DFT results

According to rev-vdW-DF2, Al substituting for one N atom 0.8 Å below the N-terminated (10$\bar{1}$1) surface of TaN in the ε phase (Al shifts off the site during geometry optimization) has a minimum Al–Ta interatomic distance of 2.69 Å.